DFT results

1. Zr<sub>6</sub>BiSb (Pm-3), Cd substituting for Bi (CdBi), 1 in 4: PET-OMat-S (machine-learned potential) substitution energy 0.55 eV
2. Th3P4-type Zr<sub>3</sub>N<sub>4</sub>, Y substituting for Zr (YZr), 1 in 12: DFT (PBEsol) substitution energy 1.44 eV
3. (11-20)-oriented BiInO<sub>3</sub> surface (R3c), 11.7 Å film: DFT (PBEsol) surface energy 1.00 J/m2
4. V<sub>6</sub>Mo<sub>2</sub>Mn (C2/m): DFT (PBEsol) bulk modulus 228 GPa